r2SCAN meta-GGA predicts that tetragonal (P42/nmc) HfO2 with Cr on 12.5% of the cation sites and compensating vacancies on 3.12% of the O sites (stress-free, one quasi-random Hf28Cr4O62 cell) (remark: the same calculation in r2SCAN+rVV10 missed its lab check; the tetragonal cell is distorted, and is tetragonal only on average) has a tr(ε^S)/3 (static, relative) of 25.5, a minimum principal value of the static relative permittivity tensor at fixed strain of 20.7, an intermediate principal value of the clamped static dielectric tensor of 27.2 and a largest principal static εr at constant strain of 28.4.
transition-state theory on rev-vdW-DF2//r2SCAN+rVV10 predicts that the reaction Mo(PhEt)2 → Mo(PhEt)* + PhEt (Mo(PhEt)2 = bis(ethylbenzene)molybdenum) at a full inhibitor layer of acetic acid (bound by AcOH + NH2* → C2H3O2* + NH3; 4.3 per nm²), less one molecule per cell, on amorphous Si3N4 with 4.3 NH2 and 4.3 NH per nm² (1.16 nm² cell, gas at 10 Pa) (remark: not checked against measurements; from a constrained structure, not a true saddle; its edge-sharing tetrahedra may be unusually reactive; one patch of a glass that a learned potential made; the slab has a lower form; the true top may be higher; with estimated vibrations) has a log10 of the forward rate constant from the adsorbed state (s⁻¹) at 250 °C of -8.1.
HSE06 hybrid DFT predicts that F on O's site next to interstitial H in monoclinic HfO2 in P21/c (on the O site with 3 Hf neighbours at a mean 2.08 Å, net spin 1 μB at charge +1 and 0 μB at charge 0, in a metastable form at charge +1) (remark: one charge is never the lowest (negative U); such energies were too low in their lab check) has an Eem for electron capture at q = +1 (vertical, if radiative) of 1.24 eV and a vertical absorption energy for exciting an electron from the defect at charge 0 to the conduction band of 5.21 eV.
RPBE//r2SCAN+rVV10 gives the reaction Y* + 3 F* + 3 Hacac(g) → Y vacancy + Y(acac)3(g) + 3 HF(g) at a top Y atom (originally bonded to 3 O and 3 F) on fluorinated bixbyite Y2O3(111) with 3.1 F/nm² (1.94 nm^2 surface supercell) (remark: r2SCAN+rVV10 missed its lab check on which materials etch) an overall reaction energy, normalised to the number of atoms removed of 5.47 eV.
rev-vdW-DF2 gives a stack of WSe2, MoSe2 and WSe2 (bottom to top) in AbA BcB CaC stacking (sites lettered from the bottom, anions in capitals, strained to a common lattice) (remark: not checked against measurements) a van der Waals gap between the facing atomic planes of layers 1 and 2 from the bottom of 3.166 Å and a van der Waals gap between the facing atomic planes of layers 2 and 3 from the bottom of 3.172 Å.
harmonic transition-state theory on rev-vdW-DF2 gives the conversion of adsorbed RuF5 and adsorbed hydrogen into adsorbed RuF4 and adsorbed HF on Ru(0001) (remark: this method missed its lab check on barriers; probably too high; only an estimate, as no saddle converged) a common logarithm of the rate constant of the forward reaction in s⁻¹ per site, at 200 °C and unit coverages of -1.4, a common logarithm of the rate constant of the forward reaction in s⁻¹ per site, at 300 °C and unit coverages of 1.3, a common logarithm of the rate constant of the forward reaction in s⁻¹ per site, at 400 °C and unit coverages of 3.1 and a lg(k_rev/s⁻¹) at 300 °C, site-normalised, unit coverages of 3.4.
r2SCAN with HSE06 band edges + a polaron self-interaction correction gives a Na interstitial defect (Na_i) in tetragonal zirconium dioxide (under the most favourable growth conditions for the dopant, Δμ_Na = -0.18 eV relative to the elemental phase) (remark: a lower state may be missing; not checked against measurements) an E_f(q = 0, EF = E_VBM) of 3.69 eV.
RPBE ΔSCF on r2SCAN+rVV10 geometries predicts that an N atom (bonded to O, and to 3 Cu of the surface) of intact adsorbed NO on clean Cu(111) (adsorption density 1.14 nm⁻²) (remark: not checked against measurements) has a N 1s binding energy shift relative to N bonded to 3 H in gas-phase NH3, with the work function of the adsorbate-free surface added of -1.64 eV.
RPBE predicts that Al on Au's site in Au in Fm-3m (remark: the same calculation in PBEsol missed its lab check) has a one third of the trace of the isotropic elastic dipole tensor, Tr(P)/3 (positive if the defect expands the lattice) of -2.5 eV.
HSE06 on r2SCAN geometries gives an In atom (bonded to 6 O; to 5 O without the defect; 2.89 Å from the defect) at interstitial H (charge +1; as a hydroxyl; nearest metals In at 2.4 Å, In at 2.4 Å, In at 2.8 Å, In at 2.9 Å and In at 3.3 Å) in amorphous In2O3 (a-In2O3) (remark: such values missed their lab check, which had only other elements; a learned potential made the glass; the sign means little, as η is near 1) a quadrupole coupling constant C_Q of ¹¹⁵In of 185 MHz.
r2SCAN with spin–orbit coupling + Boltzmann transport with a constant relaxation time predicts that Cu3Au-type Au3Li (after r2SCAN structural relaxation) (remark: the same calculation in r2SCAN missed its lab check on Hall coefficients for a constant mean free path; the mean Hall coefficient's sign depends on the scattering that is assumed) has an ordinary RH (295 K, B → 0) of 2.42 ×10⁻¹⁰ m³/C.
r2SCAN+rVV10 gives AlN, layered hexagonal, buckling suppressed by constraint, B dopant on 4.17% of cation sites (wz (0001) in-plane lattice, ε∥ = -1%, 1 SQS, Al46B2N48) a mean qB(Al) of 2.52 e, a mean qB(B) of 2.32 e and a mean qB(N) of -2.52 e.
r2SCAN meta-GGA predicts that an interstitial La atom in amorphous hydrogenated silicon nitride, a-SiN:H, containing 20 at.% H (for q = +2, averaged over cells with only the lowest-energy site of each counted) (remark: the glass is a bond-switching model; charge or spin leaves the guest in some cells; the guest binds to a flaw of the glass in some cells) has a q_Bader(La) of 1.95 e and a total spin moment M_tot of 1 μ_B.
r2SCAN meta-GGA gives Al (fcc) sigma-3 (111)[1-10] symmetric tilt grain boundary containing Si (Γ = 1/0.83 atoms/nm²) (remark: only its sign was checked against measurements) a free-surface minus interface segregation energy per solute atom (Rice-Wang, negative = embrittling), with the most stable site on either fracture surface of -0.10 eV and a change in ideal work of separation per area, solute in its most stable free-surface site on either side of -0.02 J m⁻².
LAK on r2SCAN geometries gives an O atom (bonded to 1 In, 1 Ga and 1 Zn; 3.56 Å from the defect) at an O vacancy holding one H (charge +1; as H on metal; the missing O was bonded to 2 Ga and 1 Zn; nearest metals Ga at 2.0 Å, Ga at 2.0 Å, Zn at 2.9 Å, Ga at 3.2 Å and Ga at 3.3 Å) in amorphous In-Ga-Zn-O (In:Ga:Zn = 1:3:2) (remark: such values missed their lab check; a learned potential made the glass) a ¹⁷O QCC (C_Q) of 4.43 MHz.
LC-ωPBE-D3(BJ)/SMD//B3LYP-D4 gives the aqueous cleavage of the Ge-S bond of Ge(OH)3-SGeH3 (a cluster model of sulfur-passivated germanium) by HCl (3 additional explicit water molecules, 1 M preassociated etchant, associative pathway) (remark: this method missed its lab check) a ΔGRC relative to isolated reactants (T = 25 °C) of 13.8 kJ/mol, a Gibbs free energy of the first transition state (Ge-Cl bond formation and H transfer) relative to the separated reactants at 25 °C of 74.6 kJ/mol, a Gibbs free energy of the intermediate (adduct) relative to the separated reactants at 25 °C of 72.0 kJ/mol and a G_rel of the product complex (25 °C, reference: infinitely separated reactants) of 28.2 kJ/mol.
r2SCAN+rVV10 gives the etch step Br2(g) → Br (on 1 O) + Br (on 1 Ti) (Br2 breaking its Br-Br bond) on bare anatase TiO2(101) slab (supercell cross-section 1.16 nm²) (remark: charges from the smooth valence density) an AIM atomic charge of the reacting Ti at the TS geometry of 2.28 e and an AIM atomic charge of the reacting O at the TS geometry of -1.00 e.
r2SCAN on r2SCAN+rVV10 geometries gives an Al atom (bonded to 2 C and Cl, and to O of the surface) of intact adsorbed AlMe2Cl on α-cristobalite SiO2(101) with 2.4 OSiMe3 and 2.4 OH per nm² (coverage 0.61 per nm²) (remark: one of several forms of this termination) an Al Bader charge (ground state) of 2.33 e, a QTAIM charge of Al in the presence of the core hole, including the hole's charge of 2.44 e and an adsorbate Bader electron gain in the core-hole state (overstates charge transfer) of 0.16.
ωB97X-D3(BJ) predicts that the saddle point for the gas-phase ZrCl4 + SiH2Cl2 → Zr(SiHCl2)Cl3 + HCl silylation reaction (on the singlet surface) has a length of the breaking Zr–Cl bond of 2.65 Å, a Mayer bond order of the breaking Zr–Cl bond of 0.49, a length of the breaking H–Si bond of 2.04 Å, a Mayer bond order of the breaking H–Si bond of 0.20, a r(Zr–Si) for the bond being formed of 2.76 Å and a Zr–Si Mayer bond order (forming bond) of 0.58.
ωB97M-V/SMD//B3LYP-D4 gives the reaction of H3PO4 with Ge(OH)3–OSiH3 (model compound for oxidized SiGe) that cleaves the Ge–O linkage in aqueous solution (with 3 extra explicit water molecules and 1 M etchant, via an associative route) (remark: this method missed its lab check) an electronic energy of the pre-reaction complex with respect to the separated reactants of -55.3 kJ/mol, a TS1 electronic energy relative to the free reactants (Ge-O bond forms) of -40.5 kJ/mol, an electronic energy of the first intermediate (adduct) relative to the separated reactants of -55.4 kJ/mol, a second-step (H transfer) transition-state electronic energy relative to the reactants at infinite separation of -36.4 kJ/mol, an electronic energy of the addition intermediate Int2 relative to the separated-reactant asymptote of -45.5 kJ/mol and an electronic energy ΔE of the third TS (rupture of the Ge–O bond) measured from the isolated reactants of -36.5 kJ/mol.
r2SCAN+rVV10 predicts that the ligand transfer F* + In(CH3)3 → CH3* + InF(CH3)2, which hands CH3 to a top Zn atom (originally bonded to 4 F and 1 O) on surface-fluorinated wurtzite ZnO(10-10), θ(F) = 11.9 nm⁻² (1.34 nm^2 surface supercell) (remark: the surface is metastable, as it has a lower form) has a Bader atomic charge of the reacting fluorine atom in the transition-state structure of -0.78 e, a Bader atomic charge of the reacting indium atom in the transition-state structure of 1.32 e and a Bader atomic charge of the reacting carbon atom in the transition-state structure of -0.43 e.
HSE06 hybrid DFT predicts that IrSb in P6_3/mmc, hexagonal (after r2SCAN structural relaxation) (remark: the lattice has imaginary phonons at 295 K in one or more functionals) has a ballistic conductance per unit area across the (0001) plane of 0.755 ×10¹⁵ S/m², a ballistic conductance per unit area across the (10-10) plane of 0.767 ×10¹⁵ S/m², a ballistic conductance per unit area across the (11-20) plane of 0.743 ×10¹⁵ S/m² and a ballistic conductance per unit area across the (10-11) plane of 0.735 ×10¹⁵ S/m².
r2SCAN ΔSCF predicts that an O atom (neighbours Ga at 1.82 Å (which has 4 O), Zn at 1.92 Å (4 O), Zn at 1.99 Å (4 O); 2.47 Å from the defect) at interstitial H (charge -1; as H on metal; nearest metals Zn at 1.7 Å, In at 2.0 Å, Ga at 2.4 Å, Zn at 3.0 Å and Ga at 3.1 Å) in amorphous InGaZnO4 generated with a cooling rate of 3 K/ps (remark: not checked against measurements; a learned potential made the glass; usually not the lowest form at this charge; without the cell's charged background, about 0.2 eV higher per unit of positive charge) has an oxygen 1s core-level binding energy minus its mean value in the film without defects of -0.54 eV.
DFT (PBEsol) predicts that the band of the antisymmetric Mo-O stretch of O bonded to Mo (mixed with the twist of NH2 bonded to Al and Mo; one mode per cell) at the reacting site after the step N-H* + MoO2Cl2 → N-MoO2Cl* + HCl on (10-10) face of AlN whose topmost Al atoms each carry one NH2 and whose topmost N atoms each carry one H (supercell cross-section 0.9 nm²) (remark: not checked against measurements; the product may have lower forms) has an IR intensity per cell with the field normal to the surface of 1.4 km/mol.